{"formula": "N on O's site in amorphous InGaZnO4 of low density (4.75 g/cm³)", "case": "at an O site originally bonded to In at 2.11 Å, In at 2.14 Å, In at 2.26 Å", "xc": "HSE06 hybrid DFT", "remark": "a learned potential made the glass; not checked against measurements, and a related check on crystals missed; one site in one model", "energy of reaction of ½N2 with the oxygen vacancy of charge 0 to give a filled site of charge -1 (Fermi level at the bottom of the conduction band, negative if energetically favourable) [eV]": 0.93, "energy of reaction of ½N2 with the oxygen vacancy of charge +2 to give a filled site of charge -1 (Fermi level at the bottom of the conduction band, negative if energetically favourable) [eV]": -0.11}
{"formula": "single N-for-O substitution in an amorphous oxide with cation composition In:Ga:Zn = 3:1:1", "case": "at the oxygen site whose three bonds to indium measured 2.03, 2.06 and 2.09 Å before defect formation", "xc": "HISS", "remark": "a learned potential made the glass; not checked against measurements, and a related check on crystals missed; one site in one model", "energy of reaction of ½N2 with the oxygen vacancy of charge 0 to give a filled site of charge -1 (Fermi level at the bottom of the conduction band, negative if energetically favourable) [eV]": 0.92, "energy of reaction of ½N2 with the oxygen vacancy of charge +2 to give a filled site of charge -1 (Fermi level at the bottom of the conduction band, negative if energetically favourable) [eV]": 0.56}
{"formula": "single N-for-O substitution in an amorphous oxide with cation composition In:Ga:Zn = 10:1:1", "case": "first shell of the O site before the defect is introduced: Ga at 1.84 Å, In at 2.04 and 2.14 Å", "xc": "r2SCAN meta-GGA", "remark": "a learned potential made the glass; not checked against measurements, and a related check on crystals missed; one site in one model", "energy of reaction of ½N2 with the oxygen vacancy of charge 0 to give a filled site of charge -1 (Fermi level at the bottom of the conduction band, negative if energetically favourable) [eV]": 1.02, "energy of reaction of ½N2 with the oxygen vacancy of charge +2 to give a filled site of charge -1 (Fermi level at the bottom of the conduction band, negative if energetically favourable) [eV]": 1.42}
{"formula": "N on O's site in amorphous In-Ga-Zn oxide (In:Ga:Zn = 2:3:1)", "case": "at an O site originally bonded to Ga at 1.85 Å, Ga at 2.02 Å, In at 2.09 Å", "xc": "HSE06 (relaxed in HSE06)", "remark": "a learned potential made the glass; not checked against measurements, and a related check on crystals missed; one site in one model; includes a lasting rearrangement of the glass", "energy of reaction of ½N2 with the oxygen vacancy of charge 0 to give a filled site of charge -1 (Fermi level at the bottom of the conduction band, negative if energetically favourable) [eV]": 0.94, "energy of reaction of ½N2 with the oxygen vacancy of charge +2 to give a filled site of charge -1 (Fermi level at the bottom of the conduction band, negative if energetically favourable) [eV]": 1.19}
{"formula": "N on O's site in amorphous In-Ga-Zn oxide (In:Ga:Zn = 5:1:6)", "case": "at an O site originally bonded to In at 1.99 Å, In at 2.19 Å, In at 2.20 Å, In at 2.24 Å", "xc": "HSE06 (relaxed in HSE06)", "remark": "a learned potential made the glass; not checked against measurements, and a related check on crystals missed; one site in one model", "energy of reaction of ½N2 with the oxygen vacancy of charge 0 to give a filled site of charge -1 (Fermi level at the bottom of the conduction band, negative if energetically favourable) [eV]": 0.81, "energy of reaction of ½N2 with the oxygen vacancy of charge +2 to give a filled site of charge -1 (Fermi level at the bottom of the conduction band, negative if energetically favourable) [eV]": 0.79}
{"formula": "single N-for-O substitution in an amorphous oxide with cation composition In:Ga:Zn = 1:1:2", "case": "at an O site with original Zn–O bonds of 1.97 and 2.07 Å and In–O bonds of 2.13 and 2.29 Å", "xc": "HSE06 (relaxed in HSE06)", "remark": "a learned potential made the glass; not checked against measurements, and a related check on crystals missed; one site in one model", "energy of reaction of ½N2 with the oxygen vacancy of charge 0 to give a filled site of charge -1 (Fermi level at the bottom of the conduction band, negative if energetically favourable) [eV]": 0.40, "energy of reaction of ½N2 with the oxygen vacancy of charge +2 to give a filled site of charge -1 (Fermi level at the bottom of the conduction band, negative if energetically favourable) [eV]": -0.55}
{"formula": "chlorine substituting for oxygen in amorphous gallium zinc oxide with Ga:Zn = 2:1", "case": "at the oxygen site whose three bonds to gallium measured 1.86, 1.92 and 2.02 Å before defect formation", "xc": "HSE06 (relaxed in HSE06)", "remark": "a learned potential made the glass; not checked against measurements; one site in one model", "energy of reaction of ½Cl2 with the oxygen vacancy of charge 0 to give a filled site of charge +1 (Fermi level at the bottom of the conduction band, negative if energetically favourable) [eV]": -1.63, "energy of reaction of ½Cl2 with the oxygen vacancy of charge +2 to give a filled site of charge +1 (Fermi level at the bottom of the conduction band, negative if energetically favourable) [eV]": -2.08}
{"formula": "fluorine substituting for oxygen in amorphous indium zinc oxide with In:Zn = 1:3", "case": "O site originally coordinated by three In (2.08, 2.11, 2.35 Å) and one Zn (2.15 Å)", "xc": "HISS", "remark": "a learned potential made the glass; not checked against measurements; one site in one model", "energy of reaction of ½F2 with the oxygen vacancy of charge 0 to give a filled site of charge +1 (Fermi level at the bottom of the conduction band, negative if energetically favourable) [eV]": -4.14, "energy of reaction of ½F2 with the oxygen vacancy of charge +2 to give a filled site of charge +1 (Fermi level at the bottom of the conduction band, negative if energetically favourable) [eV]": -4.24}
{"formula": "nitrogen substituting for oxygen in amorphous indium zinc oxide with In:Zn = 1:2", "case": "first shell of the O site before the defect is introduced: Zn at 1.88 Å, In at 2.03 and 2.05 Å", "xc": "r2SCAN meta-GGA", "remark": "a learned potential made the glass; not checked against measurements, and a related check on crystals missed; one site in one model", "energy of reaction of ½N2 with the oxygen vacancy of charge 0 to give a filled site of charge -1 (Fermi level at the bottom of the conduction band, negative if energetically favourable) [eV]": 1.04, "energy of reaction of ½N2 with the oxygen vacancy of charge +2 to give a filled site of charge -1 (Fermi level at the bottom of the conduction band, negative if energetically favourable) [eV]": 0.39}
{"formula": "nitrogen substituting for oxygen in amorphous gallium zinc oxide with Ga:Zn = 1:1", "case": "oxygen site, original nearest neighbors: Ga 1.89 Å, Zn 1.94 Å, Zn 1.97 Å, Zn 2.05 Å", "xc": "HISS", "remark": "a learned potential made the glass; not checked against measurements, and a related check on crystals missed; one site in one model", "energy of reaction of ½N2 with the oxygen vacancy of charge 0 to give a filled site of charge -1 (Fermi level at the bottom of the conduction band, negative if energetically favourable) [eV]": -1.26, "energy of reaction of ½N2 with the oxygen vacancy of charge +2 to give a filled site of charge -1 (Fermi level at the bottom of the conduction band, negative if energetically favourable) [eV]": -3.96}
{"formula": "F on O's site in amorphous In-Ga-Zn oxide (In:Ga:Zn = 1:3:6)", "case": "at an O site originally bonded to Ga at 1.82 Å, Ga at 1.90 Å, Zn at 2.02 Å", "xc": "HISS", "remark": "a learned potential made the glass; not checked against measurements; one site in one model", "energy of reaction of ½F2 with the oxygen vacancy of charge 0 to give a filled site of charge +1 (Fermi level at the bottom of the conduction band, negative if energetically favourable) [eV]": -4.15, "energy of reaction of ½F2 with the oxygen vacancy of charge +2 to give a filled site of charge +1 (Fermi level at the bottom of the conduction band, negative if energetically favourable) [eV]": -5.43}
{"formula": "single F-for-O substitution in an amorphous oxide with cation composition In:Ga:Zn = 2:1:3", "case": "at an O site with original Zn–O bonds of 1.98 and 2.02 Å and In–O bonds of 2.07 and 2.23 Å", "xc": "HSE06 hybrid DFT", "remark": "a learned potential made the glass; not checked against measurements; one site in one model", "energy of reaction of ½F2 with the oxygen vacancy of charge 0 to give a filled site of charge +1 (Fermi level at the bottom of the conduction band, negative if energetically favourable) [eV]": -4.10, "energy of reaction of ½F2 with the oxygen vacancy of charge +2 to give a filled site of charge +1 (Fermi level at the bottom of the conduction band, negative if energetically favourable) [eV]": -5.32}